Ta3Mo3B4 (Amm2) / r2SCAN / NN B–B separation 1.88 Å / Mo–B nearest-neighbor distance 2.39 Å / Ta–B nearest-neighbor distance 2.41 Å
Ni₂Rh₂Zn₃ (C2/m) / r2SCAN / volume per atom 13 Å³/atom